Calculations on Mn6IrPd [P-6m2] (+1.6% uniaxial strain along [0001]) with DFT (PBEsol) yield a density of states within about 0.2 eV of the Fermi level of 0.795 states/eV per atom. Calculations on cubic lanthanum aluminate (+1% equibiaxial strain in (001)) with revPBE+D3(BJ) yield a lowest optical phonon at the zone centre (negative if imaginary) of 164.3 cm⁻¹. Calculations on Ni5PtFe2 [Pmmm] (-1% equibiaxial strain in (001)) with DFT (PBE) yield a longest distance from Ni to its first shell of neighbours of 2.611 Å and a strain normal to the (001) plane of 1.124 %. With DFT (PBE), we obtain for VNbN2 [P-6] (remark: doubtful: it includes the strain energy of another functional's geometry) an energy of formation of -1.12 eV per atom.